InPGe [#194], constrained to the InBGe lattice by GGA-PBE -> calculated band gap 0.00 eV